Calculated properties

PBEsol+SOC predicts that Ni$_7$PdPtRu$_3$ (Pmmm, no. 47) (same cell size and shape as Fe$_3$PtPdNi$_7$) has a computed band gap of 0.00 eV.
DFT (r2SCAN) gives Ti$_2$N$_2$O (C2/m, no. 12) (same cell size and shape as Zr$_2$N$_2$O) a mean distance to the nearest neighbour of 1.996 Å and a mean distance from the Ti site to its first shell of neighbours of 2.285 Å.
DFT-PBEsol gives BePb$_5$S$_3$Se$_3$ (P3m1, no. 156) a volume of 30.5 Å³ per atom.
HSE06+D3(BJ) gives C$_8$O$_4$Se$_2$ (Pca2$_1$, no. 29) a computed band gap of 2.26 eV.
DFT (r2SCAN) predicts that Sr$_6$CTeCl$_6$ (P4/mmm, no. 123) has a volume of 31.5 Å³ per atom.
DFT (r2SCAN) predicts that Zn$_4$Rh$_8$CdMgSi$_2$ (I4/mmm, no. 139) has a computed band gap of 0.00 eV.
DFT (r2SCAN) predicts that ZnPdO$_2$ (R$\bar{3}$m, no. 166) (shear strain of +1.8% between the [1$\bar{1}$00] and [0001] directions) has a density of states within about 0.2 eV of the Fermi level of 0.662 states/eV per atom, a mean Fermi velocity of 3.806 10⁵ m/s, an energy relative to the unstrained cell of 0.509 meV/atom and a shear stress of 0.796 GPa.
rVV10 gives RhC$_4$N$_2$H$_4$Br$_2$ (Cmmm, no. 65) a net magnetic moment of 0.07 μB per atom.
AM05 predicts that NaO$_2$I (C2/c, no. 15) (remark: doubtful: it includes the strain energy of another functional's geometry) has a formation energy of -0.75 eV per atom.
hybrid DFT (HSE06) predicts that BiCuO$_2$ (P6$_3$/mmc, no. 194) has a computed smallest direct gap of 2.734 eV and a median energy of the optical transitions of 6.553 eV.
hybrid DFT (HSE06) predicts that BiLuO$_4$ (I4$_1$/amd, no. 141) (remark: doubtful: two programs disagree under PBEsol) has a computed smallest direct gap of 2.458 eV.
DFT-PBEsol gives La2Ni4Sb2CN (C2/m) (-1.5% uniaxial strain along [010]) a density of states within about 0.2 eV of the Fermi level of 0.734 states/eV per atom, an energy relative to the unstrained cell of 1.114 meV/atom and a uniaxial stress, positive in tension of -1.502 GPa.